DFT results

| Crystal | Space group | Method | Bulk elastic modulus [GPa] |
|---|---|---|---|
| Sc2Au2Ga | P4/mbm, #127 | r2SCAN meta-GGA | 106 |
| Li6NBr3 | Ibca | r2SCAN meta-GGA | 26 |
| Y6AsTe3Se2 | C2/m | r²SCAN+rVV10 | 74 |
| YPd2Zn9 | I41/amd, #141 | r2SCAN meta-GGA | 110 |
| Y6MgAl5 | Cmmm, #65 | r2SCAN meta-GGA | 63 |
| Sr2Sb2O2S3 | C2/m, #12 | r2SCAN meta-GGA | 48 |
| FeCoAl2 | P4/mmm, #123 | r2SCAN meta-GGA | 153 |
| pyrite-type gold diantimonide | - | r2SCAN meta-GGA | 82 |